- trigonal Li₂Zr₇S₉ (lithium zirconium sulfide) in P3m1: PBEsol shear elastic modulus 63 GPa, E-modulus 156 GPa
- tetragonal MnCo₂Ga₄ intermetallic in P4/mmm, (312) surface plane: r²SCAN E_vac − E_F 4.3 eV